Simulation summary

The (112) surface of MgMnTe2 (P-4m2) was studied in r2SCAN, where its ionisation energy equals 5.84 eV.
tetragonal LaBi₂O₄Cl(001) (P4/mmm) was studied in r2SCAN, where its ionisation energy equals 7.00 eV.
Within r2SCAN+rVV10, monoclinic Pb₂Ti₄O₉F₂(001) (C2/m) is found to have an ionisation energy of 7.18 eV.
Within r2SCAN, hexagonal SrGaAsO(101̄0) (P6₃mc) is found to have an ionisation energy of 4.21 eV.
The (001) surface of PbCl2-type BaBrCl (Pnma) was studied in r2SCAN+rVV10, where its ionisation energy equals 6.59 eV.
Within r2SCAN+U+rVV10, tetragonal Ti₂SnO₆(110) (P4₂/mnm) is found to have an ionisation energy of 7.86 eV.
The (010) surface of fergusonite YNbO4 (C2/c) was studied in r2SCAN, where its ionisation energy equals 7.76 eV.
tetragonal Sr₂Ca₂As₂O(001) (I4/mmm) was studied in r2SCAN, where its ionisation energy equals 2.96 eV.